Calculated properties

We ran r2SCAN+rVV10 on one NO molecule in hydrogenated amorphous silicon carbonitride (SiCN:H) with 39% H (modelled as Si36N22C28H54) (at one cell's lowest site, centred 2.76 Å from the nearest atom of the undisturbed glass, closest contact N to H 2.49 Å) (remark: not checked against measurements; the glass is a bond-switching model; the search can miss sites where the gas takes an electron or reacts) and found that its solution energy E$_{sol}$ (gas-phase reference, negative = bound) is -0.41 eV and its change in zero-point energy on dissolution is 0.03 eV.

When Ni$_\text{W}$ in cubic WN (space group #221) (rich limits set by the pure elements or spontaneous vacancies, ignoring other compounds) is calculated with optB86b-vdW on r2SCAN geometries (remark: not checked against measurements), the dissolution energy of Ni from bulk Ni (W-rich) is 2.48 eV and the dissolution energy of Ni from bulk Ni (N-rich) is 1.39 eV.

We ran r2SCAN on r2SCAN+rVV10 geometries on one H2 molecule in amorphous sp²-bonded BN (at one cell's lowest site, centred 3.05 Å from the nearest atom of the undisturbed glass, closest contact H to B 2.97 Å) (remark: not checked against measurements; the glass is a bond-switching model; for the intact gas, which may also react with the glass) and found that its solution energy E$_{sol}$ (gas-phase reference, negative = bound) is -0.05 eV.

We ran r2SCAN meta-GGA on Ar$_\text{i}$ in tetragonal Al$_{2}$Cu (space group #140) (most stable site, Ar next to 8 Al and 4 Cu, host Al displaced off the lattice sites, Ar taken from Ar gas) (remark: not checked against measurements; the small cell strains the interstitial, raising its energy) and found that its energy of solution ΔE$_{sol}$ (ZPE not included) is 6.20 eV and its solution energy E$_{sol}$ including zero-point energy is 6.23 eV.

When one NO molecule in organosilicate glass (SiCOH) with CH2 as a quarter of its bridges (modelled as Si32C16O48H32) (at one cell's lowest site, centred 2.94 Å from the nearest atom of the undisturbed glass, closest contact N to H 2.64 Å) is calculated with rev-vdW-DF2 on r2SCAN+rVV10 geometries (remark: not checked against measurements; the glass is a bond-switching model; the search can miss sites where the gas takes an electron or reacts), the solution energy E$_{sol}$ (gas-phase reference, negative = bound) is -0.33 eV.

When an extra aluminum atom in porous organosilicate glass (SiCOH) with a 2:3 methyl-to-Si ratio (charge 0, mean over cells' lowest sites) is calculated with r2SCAN+rVV10 on r2SCAN geometries (remark: not checked against measurements; the glass is a bond-switching model), the solution energy referenced to bulk Al is 2.13 eV and the solution energy (atomic Al reference) is -1.61 eV.

We ran rev-vdW-DF2 on r2SCAN+rVV10 geometries on one Cl2 molecule in porous methylated silica glass (SiCOH) containing two CH3 groups per three Si (modeled by Si$_{27}$C$_{18}$O$_{45}$H$_{54}$) (at one cell's lowest site, centred 2.83 Å from the nearest atom of the undisturbed glass, closest contact Cl to O 2.86 Å) (remark: not checked against measurements; the glass is a bond-switching model; for the intact gas, which may also react with the glass) and found that its solution energy E$_{sol}$ (gas-phase reference, negative = bound) is -0.42 eV.

When interstitial F in Cu (space group Fm-3m) (most stable site, F next to 6 Cu, F taken from F2 gas) is calculated with r2SCAN meta-GGA (remark: not checked against measurements), the energy of solution ΔE$_{sol}$ (ZPE not included) is 0.18 eV and the solution energy E$_{sol}$ including zero-point energy is 0.21 eV.

We ran RPBE on r2SCAN geometries on Al on Si's site in TiSi2 (space group Fddd) (rich limits set by the pure elements or spontaneous vacancies, ignoring other compounds) (remark: not checked against measurements) and found that its dissolution energy of Al from bulk Al (Ti-rich) is -0.41 eV and its dissolution energy of Al from bulk Al (Si-rich) is 0.37 eV.

When one HCl molecule in amorphous Si$_{42}$C$_{10}$O$_{64}$ cell representing H-free SiOC with 9 at.% C (at one cell's lowest site, centred 2.96 Å from the nearest atom of the undisturbed glass, closest contact H to O 1.70 Å) is calculated with PBE0-D3(BJ) on r2SCAN+rVV10 geometries (remark: not checked against measurements; the glass is a bond-switching model; for the intact gas, which may also react with the glass), the solution energy E$_{sol}$ (gas-phase reference, negative = bound) is -0.54 eV.

When Ni interstitial in a-SiO$_{2}$ (charge +1, Fermi level at mid-gap, mean over cells' lowest sites) is calculated with HSE06 on r2SCAN geometries (remark: not checked against measurements; a learned potential made the glass), the solution energy (atomic Ni reference) is -2.11 eV.

We ran RPBE on rescaled r2SCAN geometries on the Br–vacancy complex in cubic W (space group #229) (Br next to 14 W, including the vacancy's formation, Br taken from Br2 gas) (remark: not checked against measurements) and found that its energy of solution ΔE$_{sol}$ (ZPE not included) is 4.85 eV and its heat of solution with the ZPE correction calculated in r2SCAN is 4.86 eV.

We ran RPBE on rescaled r2SCAN geometries on fluorine trapped by the rhodium vacancy in cubic AlRh (space group #221) (F next to 2 Al, including the vacancy's formation, F taken from HF with release of H2, removed Rh referred to the pure element) (remark: not checked against measurements) and found that its energy of solution ΔE$_{sol}$ (ZPE not included) is 2.93 eV and its heat of solution with the ZPE correction calculated in r2SCAN is 2.86 eV.

We ran r2SCAN meta-GGA on Fe$_\text{Al}$ in cubic AlNi (space group #221) (rich limits set by the pure elements or spontaneous vacancies, ignoring other compounds) (remark: not checked against measurements) and found that its dissolution energy of Fe from bulk Fe (Ni-rich) is 0.06 eV and its dissolution energy of Fe from bulk Fe (Al-rich) is 1.11 eV.

When one H2O molecule in fluorinated silica glass (SiOF) at 7 at.% F (simulated as Si$_{36}$F$_{8}$O$_{68}$) (at one cell's lowest site, centred 2.85 Å from the nearest atom of the undisturbed glass, closest contact H to F 1.93 Å) is calculated with rev-vdW-DF2 on r2SCAN+rVV10 geometries (remark: not checked against measurements; the glass is a bond-switching model), the solution energy E$_{sol}$ (gas-phase reference, negative = bound) is -0.42 eV.

We ran PBEsol on rescaled RPBE geometries on F$_\text{i}$ in cubic Co (space group #225) (ferromagnetic, most stable site, F taken from F2 gas) (remark: not checked against measurements) and found that its energy of solution ΔE$_{sol}$ (ZPE not included) is 1.49 eV and its solution energy including RPBE zero-point energy is 1.54 eV.